Calculated properties

H-terminated Ge(111), loss peak (mostly the Ge-H stretch of GeH bonded to three Ge) in the infrared difference spectrum (after less before, reacting groups only, field normal to the surface, 20 cm-1 line width) of the step GeH3(g) + H* → GeH4(g) (at a surface Ge atom), 1.2 nm² supercell
functional: r2SCAN+rVV10
remark: not checked against measurements; this method's intensities are noisy on Si and Ge, and weak ones by twofold or more; the product may have lower forms
decrease in IR intensity per cell (single-line equivalent, matched by peak height): 27 km/mol